DD-PBE0 run on two H at a single O vacancy site in amorphous In Zn oxide with In and Zn in the atomic ratio 1:5 (remark: a learned potential made the glass; not checked against measurements) finished: standard deviation of the (+2/0) charge transition level over sites = 0.15 eV, site-to-site standard deviation of the +2/0 thermodynamic transition level, allowing any energy-lowering hop in each charge state = 0.15 eV
r2SCAN meta-GGA run on V_O+2H complex in a-InGaZnO (In:Ga:Zn = 5:1:3) (remark: a learned potential made the glass; not checked against measurements; the RPA puts such levels lower in energy) finished: standard deviation of the (+2/0) charge transition level over sites = 0.28 eV, site-to-site standard deviation of the +2/0 thermodynamic transition level, allowing any energy-lowering hop in each charge state = 0.20 eV
HISS run on an O vacancy holding two H in amorphous In-Zn oxide (In:Zn = 1:2) (remark: a learned potential made the glass; not checked against measurements) finished: standard deviation of the (+2/0) charge transition level over sites = 0.22 eV, site-to-site standard deviation of the +2/0 thermodynamic transition level, allowing any energy-lowering hop in each charge state = 0.23 eV
HISS run on interstitial O in amorphous In-Ga oxide (In:Ga = 1:5) (remark: a learned potential made the glass; not checked against measurements, and a related check on crystals missed) finished: standard deviation of the (0/-2) charge transition level over sites = 0.23 eV, standard deviation across defect sites of the 0/-2 thermodynamic transition level measured from the valence band edge = 0.25 eV
HSE06 (relaxed in HSE06) run on chlorine-on-oxygen substitutional defect in InGaZnO4 (amorphous) (remark: a learned potential made the glass; not checked against measurements; some of its traps are shallow in r2SCAN, and may ionise in a larger cell) finished: standard deviation of the (+1/-1) charge transition level over sites = 0.41 eV
HSE06 hybrid DFT run on substitutional H on an O site in amorphous indium gallium oxide (In/Ga = 1/2) (remark: a learned potential made the glass; not checked against measurements; the RPA puts such levels lower in energy; some of its traps are shallow in r2SCAN, and may ionise in a larger cell) finished: standard deviation of the (+1/-1) charge transition level over sites = 0.30 eV, site-to-site standard deviation of the +1/-1 thermodynamic transition level, allowing any energy-lowering hop in each charge state = 0.27 eV
HSE06 hybrid DFT run on oxygen vacancy in amorphous indium–gallium–zinc oxide (In:Ga:Zn atomic ratio 4:1:1) (remark: a learned potential made the glass; not checked against measurements; the RPA puts such levels lower in energy; leaves out sites that trap nothing; some of its traps are shallow in r2SCAN, and may ionise in a larger cell) finished: standard deviation of the (+2/0) charge transition level over sites = 0.32 eV, site-to-site standard deviation of the +2/0 thermodynamic transition level, allowing any energy-lowering hop in each charge state = 0.31 eV, SD over sites of the +2/0 charge transition level, without a site change between charge states = 0.31 eV
r2SCAN meta-GGA run on substitutional N at the O site in a-InGaZnO with In:Ga:Zn = 1:1:2 (remark: a learned potential made the glass; not checked against measurements, and a related check on crystals missed; a single hole may be bound too weakly) finished: standard deviation of the (+1/0) charge transition level over sites = 0.47 eV, standard deviation of the (0/-1) charge transition level over sites = 0.27 eV, standard deviation across defect sites of the +1/0 thermodynamic transition level measured from the valence band edge = 0.47 eV, standard deviation across defect sites of the 0/-1 thermodynamic transition level measured from the valence band edge = 0.26 eV
HSE06 (relaxed in HSE06) run on F-doped amorphous In-Ga-O (one F_O, In:Ga = 1:1) (remark: a learned potential made the glass; not checked against measurements; some sites trap no further electrons; some of its traps are shallow in r2SCAN, and may ionise in a larger cell) finished: standard deviation of the (+1/-1) charge transition level over sites = 0.31 eV
DD-PBE0 run on O at an interstitial site in amorphous In-Ga-Zn oxide (In:Ga:Zn = 1:3:2 at. ratio) (remark: a learned potential made the glass; not checked against measurements, and a related check on crystals missed) finished: standard deviation of the (0/-2) charge transition level over sites = 0.21 eV, standard deviation across defect sites of the 0/-2 thermodynamic transition level measured from the valence band edge = 0.21 eV
HSE06 hybrid DFT run on an O vacancy in amorphous Ga-Zn oxide (Ga:Zn = 1:5) (remark: a learned potential made the glass; not checked against measurements; the RPA puts such levels lower in energy) finished: standard deviation of the (+2/0) charge transition level over sites = 0.33 eV, site-to-site standard deviation of the +2/0 thermodynamic transition level, allowing any energy-lowering hop in each charge state = 0.28 eV, SD over sites of the +2/0 charge transition level, without a site change between charge states = 0.31 eV
HISS run on substitutional F at the O site in a-InGaZnO with In:Ga:Zn = 3:2:1 (remark: a learned potential made the glass; not checked against measurements; some of its traps are shallow in r2SCAN, and may ionise in a larger cell) finished: standard deviation of the (+1/-1) charge transition level over sites = 0.30 eV
r2SCAN meta-GGA run on substitutional N at the O site in a-InGaZnO with In:Ga:Zn = 2:1:3 (remark: a learned potential made the glass; not checked against measurements, and a related check on crystals missed; a single hole may be bound too weakly) finished: standard deviation of the (+1/0) charge transition level over sites = 0.36 eV, standard deviation of the (0/-1) charge transition level over sites = 0.38 eV, standard deviation across defect sites of the +1/0 thermodynamic transition level measured from the valence band edge = 0.35 eV, standard deviation across defect sites of the 0/-1 thermodynamic transition level measured from the valence band edge = 0.37 eV
HSE06 (relaxed in HSE06) run on O at an interstitial site in amorphous In-Ga-Zn oxide (In:Ga:Zn = 3:1:1 at. ratio) (remark: a learned potential made the glass; not checked against measurements, and a related check on crystals missed) finished: standard deviation of the (0/-2) charge transition level over sites = 0.25 eV, standard deviation of the (0/-1) charge transition level over sites = 0.35 eV, standard deviation of the (-1/-2) charge transition level over sites = 0.28 eV, standard deviation across defect sites of the 0/-2 thermodynamic transition level measured from the valence band edge = 0.23 eV, standard deviation across defect sites of the 0/-1 thermodynamic transition level measured from the valence band edge = 0.35 eV, standard deviation across defect sites of the -1/-2 thermodynamic transition level measured from the valence band edge = 0.25 eV
HSE06 (relaxed in HSE06) run on an O vacancy holding two H in amorphous In-Ga oxide (In:Ga = 2:1) (remark: a learned potential made the glass; not checked against measurements; the RPA puts such levels lower in energy) finished: standard deviation of the (+2/0) charge transition level over sites = 0.14 eV, site-to-site standard deviation of the +2/0 thermodynamic transition level, allowing any energy-lowering hop in each charge state = 0.17 eV
r2SCAN meta-GGA run on H interstitial in an amorphous Ga-Zn mixed oxide (Ga:Zn = 2:1 by moles of metal) (remark: a learned potential made the glass; not checked against measurements; the RPA puts such levels lower in energy) finished: standard deviation of the (+1/-1) charge transition level over sites = 0.19 eV, site-to-site standard deviation of the +1/-1 thermodynamic transition level, allowing any energy-lowering hop in each charge state = 0.19 eV, standard deviation over sites of the (+1/-1) transition level (only hydride configurations counted for charge -1) = 0.20 eV
DD-PBE0 run on substitutional N at the O site in a-InGaZnO with In:Ga:Zn = 2:1:1 (remark: a learned potential made the glass; not checked against measurements, and a related check on crystals missed; a single hole may be bound too weakly) finished: standard deviation of the (+1/0) charge transition level over sites = 0.42 eV, standard deviation of the (0/-1) charge transition level over sites = 0.38 eV, standard deviation across defect sites of the +1/0 thermodynamic transition level measured from the valence band edge = 0.41 eV, standard deviation across defect sites of the 0/-1 thermodynamic transition level measured from the valence band edge = 0.41 eV
HSE06 (relaxed in HSE06) run on O at an interstitial site in amorphous In-Ga-Zn oxide (In:Ga:Zn = 3:1:2 at. ratio) (remark: a learned potential made the glass; not checked against measurements, and a related check on crystals missed) finished: standard deviation of the (0/-2) charge transition level over sites = 0.16 eV, standard deviation of the (0/-1) charge transition level over sites = 0.30 eV, standard deviation of the (-1/-2) charge transition level over sites = 0.23 eV, standard deviation across defect sites of the 0/-2 thermodynamic transition level measured from the valence band edge = 0.17 eV, standard deviation across defect sites of the 0/-1 thermodynamic transition level measured from the valence band edge = 0.30 eV, standard deviation across defect sites of the -1/-2 thermodynamic transition level measured from the valence band edge = 0.25 eV
DD-PBE0 run on Cl-doped amorphous In-Zn-O (one Cl_O, In:Zn = 1:1) (remark: a learned potential made the glass; not checked against measurements; some sites trap no further electrons; some of its traps are shallow in r2SCAN, and may ionise in a larger cell) finished: standard deviation of the (+1/-1) charge transition level over sites = 0.33 eV
r2SCAN meta-GGA run on interstitial H in amorphous In-Ga-Zn oxide (In:Ga:Zn = 4:2:3) (remark: a learned potential made the glass; not checked against measurements; the RPA puts such levels lower in energy; some of its traps are shallow in r2SCAN, and may ionise in a larger cell) finished: standard deviation of the (+1/-1) charge transition level over sites = 0.19 eV, site-to-site standard deviation of the +1/-1 thermodynamic transition level, allowing any energy-lowering hop in each charge state = 0.18 eV
HISS run on an O vacancy holding one H in amorphous In-Ga-Zn oxide (In:Ga:Zn = 2:1:2) (remark: a learned potential made the glass; not checked against measurements; leaves out sites that trap nothing; some of its traps are shallow in r2SCAN, and may ionise in a larger cell) finished: standard deviation of the (+1/-1) charge transition level over sites = 0.20 eV, site-to-site standard deviation of the +1/-1 thermodynamic transition level, allowing any energy-lowering hop in each charge state = 0.25 eV
HISS run on O vacancy holding two H in amorphous In2O3 (remark: a learned potential made the glass; not checked against measurements) finished: standard deviation of the (+2/0) charge transition level over sites = 0.25 eV, site-to-site standard deviation of the +2/0 thermodynamic transition level, allowing any energy-lowering hop in each charge state = 0.22 eV
DD-PBE0 run on N-doped amorphous In-Zn-O (one N_O, In:Zn = 5:1) (remark: a learned potential made the glass; not checked against measurements, and a related check on crystals missed; a single hole may be bound too weakly) finished: standard deviation of the (+1/0) charge transition level over sites = 0.37 eV, standard deviation of the (0/-1) charge transition level over sites = 0.42 eV, standard deviation across defect sites of the +1/0 thermodynamic transition level measured from the valence band edge = 0.43 eV, standard deviation across defect sites of the 0/-1 thermodynamic transition level measured from the valence band edge = 0.47 eV
HISS run on F-doped amorphous In-Zn-O (one F_O, In:Zn = 1:3) (remark: a learned potential made the glass; not checked against measurements; some sites trap no further electrons; some of its traps are shallow in r2SCAN, and may ionise in a larger cell) finished: standard deviation of the (+1/-1) charge transition level over sites = 0.49 eV
r2SCAN meta-GGA run on H at an interstitial site in amorphous In-Ga-Zn oxide (In:Ga:Zn = 1:4:1 at. ratio) (remark: a learned potential made the glass; not checked against measurements; the RPA puts such levels lower in energy) finished: standard deviation over sites of the (+1/-1) transition level (only hydride configurations counted for charge -1) = 0.24 eV
HISS run on two H at a single O vacancy site in amorphous Ga Zn oxide with Ga and Zn in the atomic ratio 5:1 (remark: a learned potential made the glass; not checked against measurements) finished: standard deviation of the (+2/0) charge transition level over sites = 0.26 eV, site-to-site standard deviation of the +2/0 thermodynamic transition level, allowing any energy-lowering hop in each charge state = 0.30 eV
r2SCAN meta-GGA run on substitutional Cl at the O site in a-InGaZnO with In:Ga:Zn = 1:2:1 (remark: a learned potential made the glass; not checked against measurements; some of its traps are shallow in r2SCAN, and may ionise in a larger cell) finished: standard deviation of the (+1/-1) charge transition level over sites = 0.30 eV
HSE06 (relaxed in HSE06) run on an O vacancy holding two H in amorphous In-Ga-Zn oxide (In:Ga:Zn = 2:3:1) (remark: a learned potential made the glass; not checked against measurements; the RPA puts such levels lower in energy) finished: standard deviation of the (+2/0) charge transition level over sites = 0.16 eV, site-to-site standard deviation of the +2/0 thermodynamic transition level, allowing any energy-lowering hop in each charge state = 0.20 eV
DD-PBE0 run on H at an interstitial site in amorphous In-Ga-Zn oxide (In:Ga:Zn = 10:1:1 at. ratio) (remark: a learned potential made the glass; not checked against measurements) finished: standard deviation over sites of the (+1/-1) transition level (only hydride configurations counted for charge -1) = 0.19 eV
r2SCAN meta-GGA run on F on O's site in amorphous In-Zn oxide (In:Zn = 2:1) (remark: a learned potential made the glass; not checked against measurements; only 8 of 16 sites gave a value; some sites trap no further electrons; some of its traps are shallow in r2SCAN, and may ionise in a larger cell) finished: standard deviation of the (+1/-1) charge transition level over sites = 0.30 eV
r2SCAN meta-GGA run on N-doped amorphous In-Ga-O (one N_O, In:Ga = 3:1) (remark: a learned potential made the glass; not checked against measurements, and a related check on crystals missed) finished: standard deviation of the (+1/-1) charge transition level over sites = 0.22 eV, standard deviation across defect sites of the +1/-1 thermodynamic transition level measured from the valence band edge = 0.24 eV